When a (100)-oriented film of BaNi₂Si (~10 Å thick, outermost Ba replaced by Sr) is calculated with optPBE-vdW, the E_vac − EF is 3.44 eV.
When CsAcSSe (space group R3m, no. 160) is calculated with DFT-PBEsol, the lowest ω_opt(Γ) (< 0 if imaginary) is 45.93 cm^-1.